compound, system, functional, remark, "ΔE_B(O 1s, initial state) with respect to the pristine-film O average [eV]", "ΔE_B(O 1s, initial state) with respect to the same site in the defect-free cell [eV]"
amorphous Ga-Zn-O with Ga:Zn = 1:2, "O atom (bonded to 1 Ga and 3 Zn; 3.79 Å from the defect) at an O vacancy (charge +2; the missing O was bonded to 1 Ga and 3 Zn; nearest metals Zn at 2.1 Å, Zn at 2.3 Å, Zn at 2.5 Å, Ga at 3.1 Å and Zn at 3.3 Å)", r2SCAN meta-GGA, "not checked against measurements; a learned potential made the glass; includes a lasting rearrangement of the glass; without the cell's charged background, about 0.2 eV higher per unit of positive charge; with the core hole its sign may differ", 0.49, 0.21
amorphous In-Ga-Zn-O (In:Ga:Zn = 5:1:6), "O atom (bonded to 3 In and 1 Zn; 3.14 Å from the defect) at an O vacancy holding one H (charge +1; as H on metal; the missing O was bonded to 2 In and 2 Zn; nearest metals Zn at 2.0 Å, In at 2.1 Å, In at 2.1 Å, Ga at 3.7 Å and Ga at 3.7 Å)", r2SCAN meta-GGA, "not checked against measurements; a learned potential made the glass; includes a lasting rearrangement of the glass; without the cell's charged background, about 0.2 eV higher per unit of positive charge; with the core hole its sign may differ", 0.31, -0.05
amorphous In-Zn oxide (In:Zn = 1:1), "O atom (bonded to 2 In and 2 Zn; 3.50 Å from the defect) at interstitial H (charge -1; as a hydroxyl; nearest metals In at 2.2 Å, Zn at 2.3 Å, Zn at 2.3 Å, Zn at 2.5 Å and Zn at 2.8 Å)", r2SCAN meta-GGA, "not checked against measurements; a learned potential made the glass; it may ionize in a larger cell; metals trap two of the electrons, and in HSE06 such forms are almost never as stable as charge +1; without the cell's charged background, about 0.2 eV higher per unit of positive charge; with the core hole its sign may differ", 0.04, 0.06
amorphous In-Ga-Zn-O (In:Ga:Zn = 1:2:1), "O atom (bonded to 2 Ga and 2 Zn; 3.63 Å from the defect) at an O vacancy holding two H (charge 0; as two H on metals; the missing O was bonded to 2 In, 1 Ga and 1 Zn; nearest metals Zn at 2.1 Å, In at 2.2 Å, Ga at 2.3 Å, In at 2.4 Å and In at 3.3 Å)", r2SCAN meta-GGA, not checked against measurements; a learned potential made the glass; with the core hole its sign may differ, 0.36, -0.07
amorphous Ga-Zn oxide (Ga:Zn = 2:1), "O atom (bonded to 2 Ga and 1 Zn; 3.86 Å from the defect) at an O vacancy holding two H (charge 0; as two H on metals; the missing O was bonded to 3 Ga; nearest metals Ga at 1.8 Å, Ga at 2.1 Å, Ga at 2.2 Å, Zn at 3.4 Å and Ga at 3.5 Å)", r2SCAN meta-GGA, not checked against measurements; a learned potential made the glass; with the core hole its sign may differ, 0.26, -0.01
amorphous Ga-Zn-O with Ga:Zn = 5:1, "O atom (bonded to 3 Ga; 2.00 Å from the defect) at an O vacancy (charge +2; the missing O was bonded to 3 Ga; nearest metals Ga at 2.2 Å, Ga at 2.4 Å, Ga at 2.5 Å, Ga at 2.5 Å and Ga at 2.8 Å)", r2SCAN meta-GGA, "not checked against measurements; a learned potential made the glass; includes a lasting rearrangement of the glass; without the cell's charged background, about 0.2 eV higher per unit of positive charge; with the core hole its sign may differ", 0.24, 0.57
amorphous In-Ga-Zn-O (In:Ga:Zn = 2:1:3), "O atom (bonded to 3 In and 1 Zn; 2.74 Å from the defect) at an O vacancy holding one H (charge +1; as H on metal; the missing O was bonded to 2 In and 2 Zn; nearest metals Zn at 1.8 Å, In at 2.0 Å, In at 2.5 Å, Zn at 2.7 Å and In at 3.5 Å)", r2SCAN meta-GGA, "not checked against measurements; a learned potential made the glass; without the cell's charged background, about 0.2 eV higher per unit of positive charge; with the core hole its sign may differ", 0.36, 0.28
amorphous In-Ga-O with In:Ga = 3:1, "O atom (bonded to 3 In and 1 Ga; 1.98 Å from the defect) at interstitial H (charge +1; as a hydroxyl; nearest metals Ga at 2.2 Å, In at 2.6 Å, In at 3.0 Å, Ga at 3.1 Å and In at 3.2 Å)", r2SCAN meta-GGA, "not checked against measurements; a learned potential made the glass; without the cell's charged background, about 0.2 eV higher per unit of positive charge; with the core hole its sign may differ", 0.14, 0.12